Simulation summary

| Crystal | Case | Functional | κ<sub>ph</sub> ∥ a [W/m-K] | κ<sub>ph</sub> ∥ b [W/m-K] | Lattice thermal conductivity along the c axis [W/m-K] |
|---|---|---|---|---|---|
| mullite-type PbAlO<sub>4</sub>B | absolute temperature 600 K | r²SCAN | 2.1 | 3.5 | 2.5 |